crystal	space group	method	atomic volume [Å^3/atom]
tetragonal CaCu2GaS4	I-42m	r2SCAN	18.8
Y6Rh2Sn	Immm	r2SCAN	26.4